When one He atom in glassy LaAlO3 (at one cell's bottleneck, in a ring of 3 Al, 1 La and 4 O atoms, centred 2.04 Å from the nearest atom of the undisturbed glass, closest contact He to O 2.20 Å) is calculated with transition-state theory on r2SCAN+rVV10 (remark: not checked against measurements; a learned potential made the glass; uncertain by an order of magnitude or more; a real film may be far more permeable), the log10 of that cell's dilute-gas permeability in mol/(m s Pa) at 25 °C is -32.6, the log10 of that cell's dilute-gas permeability in mol/(m s Pa) at 200 °C is -25.5 and the log10 of that cell's dilute-gas permeability in mol/(m s Pa) at 400 °C is -22.0. When one HCl molecule in glassy GeSe2 is calculated with transition-state theory on PBE0-D3(BJ) on r2SCAN+rVV10 geometries (remark: not checked against measurements; a learned potential made the glass; may hold only below about 10^4 Pa; uncertain by an order of magnitude or more; a real film may be far more permeable; in some cells the gas only turns or shifts at the saddle, or the barrier is only a lower bound for its path, or a lower path may be missing, or the top is approximate, as no saddle converged, or one of the path's saddles is unconfirmed, so the barrier may be too low), the log₁₀[P/(mol m⁻¹ s⁻¹ Pa⁻¹)] for the dilute gas at 25 °C, 5-cell median is -22.9. When one N2 molecule in glassy Zr2Al2O7 (at one cell's bottleneck, in a ring of 1 Al, 3 Zr and 4 O atoms, centred 1.84 Å from the nearest atom of the undisturbed glass, closest contact N to O 2.18 Å) is calculated with transition-state theory on r2SCAN+rVV10 (remark: not checked against measurements; a learned potential made the glass; bonds of the glass change; for the intact gas, which may also react with the glass; the gas is partly an ion, which semilocal DFT favours; the barrier is only a lower bound for its path; a lower path may be missing; uncertain by an order of magnitude or more; a real film may be far more permeable), the log10 of that cell's dilute-gas permeability in mol/(m s Pa) at 25 °C is -99.0, the log10 of that cell's dilute-gas permeability in mol/(m s Pa) at 200 °C is -68.3 and the log10 of that cell's dilute-gas permeability in mol/(m s Pa) at 400 °C is -52.8. When one NO molecule in Si28B24N54C8H10 model of amorphous SiBCN with 8 at.% hydrogen (at the limiting aperture of a single model cell, centered 1.73 Å from the closest atom of the undeformed glass, with a nearest contact of 2.03 Å from diffusant O to network H) is calculated with transition-state theory on r2SCAN+rVV10 (remark: not checked against measurements; the glass is a bond-switching model; the search can miss sites where the gas takes an electron or reacts; for the intact gas, which may also react with the glass; what the saddle joins is unconfirmed; the barrier is only a lower bound for its path; the top is approximate, as no saddle converged; uncertain by an order of magnitude or more; a real film may be far more permeable), the log10 of that cell's dilute-gas permeability in mol/(m s Pa) at 200 °C is -17.0 and the log10 of that cell's dilute-gas permeability in mol/(m s Pa) at 400 °C is -16.5. When one HF molecule in borosilicate glass with an atomic ratio B:Si = 4:15 (modeled as Si30B8O72) is calculated with transition-state theory on r2SCAN on r2SCAN+rVV10 geometries (remark: not checked against measurements; the glass is a bond-switching model; uncertain by an order of magnitude or more; a real film may be far more permeable; in some cells one of the path's saddles is unconfirmed, so the barrier may be too low), the log₁₀[P/(mol m⁻¹ s⁻¹ Pa⁻¹)] for the dilute gas at 200 °C, 5-cell median is -17.0, the log₁₀[P/(mol m⁻¹ s⁻¹ Pa⁻¹)] for the dilute gas at 400 °C, 5-cell median is -16.4 and the log₁₀[P/(mol m⁻¹ s⁻¹ Pa⁻¹)] for the dilute gas at 900 °C, 5-cell median is -15.7. We ran transition-state theory on r2SCAN+rVV10 on one H2O molecule in amorphous GeO2 (at one cell's bottleneck, centred 2.01 Å from the nearest atom of the undisturbed glass, closest contact H to O 1.93 Å) (remark: not checked against measurements; a learned potential made the glass; may hold only below about 10^-1 Pa; one of the path's saddles is unconfirmed, so the barrier may be too low; a lower path may be missing; uncertain by an order of magnitude or more; a real film may be far more permeable) and found that its log10 of that cell's dilute-gas permeability in mol/(m s Pa) at 25 °C is -13.5. When one H2O molecule in glassy ZnSnO3 (at one cell's bottleneck, in a ring of 3 Sn, 2 Zn and 5 O atoms, centred 1.67 Å from the nearest atom of the undisturbed glass, closest contact H to O 1.27 Å) is calculated with transition-state theory on r2SCAN+rVV10 (remark: not checked against measurements; a learned potential made the glass; bonds of the glass change; for the intact gas, which may also react with the glass; uncertain by an order of magnitude or more; a real film may be far more permeable), the log10 of that cell's dilute-gas permeability in mol/(m s Pa) at 200 °C is -43.9 and the log10 of that cell's dilute-gas permeability in mol/(m s Pa) at 400 °C is -35.8. We ran transition-state theory on r2SCAN+rVV10 on one H2O molecule in amorphous CaMgSi2O6 (remark: not checked against measurements; a learned potential made the glass; for the intact gas, which may also react with the glass; uncertain by an order of magnitude or more; a real film may be far more permeable; in some cells the gas reacts beyond the saddle, or a lower path may be missing, or one of the path's saddles is unconfirmed, so the barrier may be too low) and found that its log₁₀[P/(mol m⁻¹ s⁻¹ Pa⁻¹)] for the dilute gas at 200 °C, 5-cell median is -20.2, its log₁₀[P/(mol m⁻¹ s⁻¹ Pa⁻¹)] for the dilute gas at 400 °C, 5-cell median is -19.0 and its log₁₀[P/(mol m⁻¹ s⁻¹ Pa⁻¹)] for the dilute gas at 900 °C, 5-cell median is -17.7. When one He atom in glassy Y2O3 (at one cell's bottleneck, in a ring of 4 Y and 4 O atoms, centred 2.01 Å from the nearest atom of the undisturbed glass, closest contact He to O 2.20 Å) is calculated with transition-state theory on r2SCAN+rVV10 (remark: not checked against measurements; a learned potential made the glass; uncertain by an order of magnitude or more; a real film may be far more permeable), the log10 of that cell's dilute-gas permeability in mol/(m s Pa) at 25 °C is -25.0, the log10 of that cell's dilute-gas permeability in mol/(m s Pa) at 200 °C is -20.6 and the log10 of that cell's dilute-gas permeability in mol/(m s Pa) at 400 °C is -18.4. We ran transition-state theory on PBE0-D3(BJ) on r2SCAN+rVV10 geometries on one Ar atom in glassy La2Si2O7 (remark: not checked against measurements; a learned potential made the glass; uncertain by an order of magnitude or more; a real film may be far more permeable; in some cells one of the path's saddles is unconfirmed, so the barrier may be too low, or what the saddle joins is unconfirmed, or the top is approximate, as no saddle converged) and found that its log₁₀[P/(mol m⁻¹ s⁻¹ Pa⁻¹)] for the dilute gas at 25 °C, 5-cell median is -63.3, its log₁₀[P/(mol m⁻¹ s⁻¹ Pa⁻¹)] for the dilute gas at 200 °C, 5-cell median is -45.3, its log₁₀[P/(mol m⁻¹ s⁻¹ Pa⁻¹)] for the dilute gas at 400 °C, 5-cell median is -36.1 and its log₁₀[P/(mol m⁻¹ s⁻¹ Pa⁻¹)] for the dilute gas at 900 °C, 5-cell median is -26.8. When one NO molecule in low-density SiO2 glass (at one cell's bottleneck, in a ring of 9 Si and 9 O atoms, centred 2.59 Å from the nearest atom of the undisturbed glass, closest contact O to O 2.72 Å) is calculated with transition-state theory on r2SCAN+rVV10 (remark: not checked against measurements; the glass is a bond-switching model; the search can miss sites where the gas takes an electron or reacts; uncertain by an order of magnitude or more; a real film may be far more permeable), the log10 of that cell's dilute-gas permeability in mol/(m s Pa) at 25 °C is -12.4, the log10 of that cell's dilute-gas permeability in mol/(m s Pa) at 200 °C is -13.0, the log10 of that cell's dilute-gas permeability in mol/(m s Pa) at 400 °C is -13.2 and the log10 of that cell's dilute-gas permeability in mol/(m s Pa) at 900 °C is -13.3. When one He atom in Si-rich a-SiN:H with 13 at.% H (Si52N56H16 model) (at one cell's bottleneck, in a ring of 4 Si and 4 N atoms, centred 1.87 Å from the nearest atom of the undisturbed glass, closest contact He to N 2.01 Å) is calculated with transition-state theory on r2SCAN+rVV10 (remark: not checked against measurements; the glass is a bond-switching model; uncertain by an order of magnitude or more; a real film may be far more permeable), the log10 of that cell's dilute-gas permeability in mol/(m s Pa) at 25 °C is -49.8, the log10 of that cell's dilute-gas permeability in mol/(m s Pa) at 200 °C is -36.5 and the log10 of that cell's dilute-gas permeability in mol/(m s Pa) at 400 °C is -29.7. When one N2 molecule in amorphous Si40O70 cell representing SiOₓ at x = 1.75 (at one cell's bottleneck, in a ring of 8 Si and 8 O atoms, centred 2.34 Å from the nearest atom of the undisturbed glass, closest contact N to O 2.64 Å) is calculated with transition-state theory on r2SCAN+rVV10 (remark: not checked against measurements; the glass is a bond-switching model; uncertain by an order of magnitude or more; a real film may be far more permeable), the log10 of that cell's dilute-gas permeability in mol/(m s Pa) at 25 °C is -20.4, the log10 of that cell's dilute-gas permeability in mol/(m s Pa) at 200 °C is -18.3, the log10 of that cell's dilute-gas permeability in mol/(m s Pa) at 400 °C is -17.2 and the log10 of that cell's dilute-gas permeability in mol/(m s Pa) at 900 °C is -15.9. We ran transition-state theory on r2SCAN+rVV10 on one Ne atom in amorphous Ta2O5 (at one cell's bottleneck, in a ring of 5 Ta and 5 O atoms, centred 1.72 Å from the nearest atom of the undisturbed glass, closest contact Ne to O 2.23 Å) (remark: not checked against measurements; a learned potential made the glass; the top is approximate, as no saddle converged; uncertain by an order of magnitude or more; a real film may be far more permeable) and found that its log10 of that cell's dilute-gas permeability in mol/(m s Pa) at 25 °C is -37.0, its log10 of that cell's dilute-gas permeability in mol/(m s Pa) at 200 °C is -28.5 and its log10 of that cell's dilute-gas permeability in mol/(m s Pa) at 400 °C is -24.2. We ran transition-state theory on r2SCAN+rVV10 on one Xe atom in a-Si:H with 10 at.% H (H12Si108 model) (at the limiting aperture of a single model cell, centered 1.38 Å from the closest atom of the undeformed glass, with a nearest contact of 2.67 Å from diffusant Xe to network Si) (remark: not checked against measurements; a learned potential made the glass; bonds of the glass change; what the saddle joins is unconfirmed; the barrier is only a lower bound for its path; another electronic state may be lower; a lower path may be missing; uncertain by an order of magnitude or more; a real film may be far more permeable) and found that its log10 of that cell's dilute-gas permeability in mol/(m s Pa) at 25 °C is -121.9, its log10 of that cell's dilute-gas permeability in mol/(m s Pa) at 200 °C is -82.2 and its log10 of that cell's dilute-gas permeability in mol/(m s Pa) at 400 °C is -62.1. We ran transition-state theory on PBE0-D3(BJ) on r2SCAN+rVV10 geometries on one NH3 molecule in amorphous Si44O66 cell representing SiOₓ at x = 1.5 (remark: not checked against measurements; the glass is a bond-switching model; may hold only below about 10^3 Pa; for the intact gas, which may also react with the glass; uncertain by an order of magnitude or more; a real film may be far more permeable; in some cells a lower path may be missing, or the gas only turns or shifts at the saddle, or one of the path's saddles is unconfirmed, so the barrier may be too low) and found that its log₁₀[P/(mol m⁻¹ s⁻¹ Pa⁻¹)] for the dilute gas at 25 °C, 5-cell median is -30.1. We ran transition-state theory on r2SCAN+rVV10 on one HF molecule in amorphous GeS2 (at one cell's bottleneck, centred 2.37 Å from the nearest atom of the undisturbed glass, closest contact H to S 2.02 Å) (remark: not checked against measurements; a learned potential made the glass; may hold only below about 10^4 Pa; uncertain by an order of magnitude or more; a real film may be far more permeable) and found that its log10 of that cell's dilute-gas permeability in mol/(m s Pa) at 25 °C is -13.5. We ran transition-state theory on r2SCAN+rVV10 on one Cl2 molecule in glassy TiSi2O6 (at one cell's bottleneck, in a ring of 4 Ti, 5 Si and 9 O atoms, centred 2.2 Å from the nearest atom of the undisturbed glass, closest contact Cl to O 2.61 Å) (remark: not checked against measurements; a learned potential made the glass; bonds of the glass change; for the intact gas, which may also react with the glass; counted from a lower form of the glass; a lower path may be missing; uncertain by an order of magnitude or more; a real film may be far more permeable) and found that its log10 of that cell's dilute-gas permeability in mol/(m s Pa) at 200 °C is -39.1, its log10 of that cell's dilute-gas permeability in mol/(m s Pa) at 400 °C is -32.2 and its log10 of that cell's dilute-gas permeability in mol/(m s Pa) at 900 °C is -25.1. We ran transition-state theory on r2SCAN+rVV10 on one He atom in amorphous Na2Si2O5 (at one cell's bottleneck, in a ring of 4 Na, 1 Si and 5 O atoms, centred 1.21 Å from the nearest atom of the undisturbed glass, closest contact He to Na 1.92 Å) (remark: not checked against measurements; a learned potential made the glass; bonds of the glass change; uncertain by an order of magnitude or more; a real film may be far more permeable) and found that its log10 of that cell's dilute-gas permeability in mol/(m s Pa) at 25 °C is -23.0, its log10 of that cell's dilute-gas permeability in mol/(m s Pa) at 200 °C is -19.2 and its log10 of that cell's dilute-gas permeability in mol/(m s Pa) at 400 °C is -17.2. We ran transition-state theory on r2SCAN+rVV10 on one Ar atom in glassy HfAl2O5 (at one cell's bottleneck, in a ring of 4 Al, 1 Hf and 5 O atoms, centred 1.89 Å from the nearest atom of the undisturbed glass, closest contact Ar to Al 2.35 Å) (remark: not checked against measurements; a learned potential made the glass; bonds of the glass change; one of the path's saddles is unconfirmed, so the barrier may be too low; uncertain by an order of magnitude or more; a real film may be far more permeable) and found that its log10 of that cell's dilute-gas permeability in mol/(m s Pa) at 25 °C is -97.9, its log10 of that cell's dilute-gas permeability in mol/(m s Pa) at 200 °C is -67.1 and its log10 of that cell's dilute-gas permeability in mol/(m s Pa) at 400 °C is -51.4.